Compound & Symmetry & Method & Single-crystal elastic constant C44 [GPa] & ν$_H$ & v$_L$ (polycrystal) [km s⁻¹] & Polycrystalline shear wave velocity [km s⁻¹] & Debye temperature from elastic wave velocities [K] \\
\hline
DyTlSeTe & R3m & MACE-MPA-0 (machine-learned potential) & 20.32 & 0.248 & 2.833 & 1.641 & 169.8 \\
BaCaBi & I4/mmm & SevenNet-0 (machine-learned potential) & 6.42 & 0.306 & 2.292 & 1.211 & 118.5 \\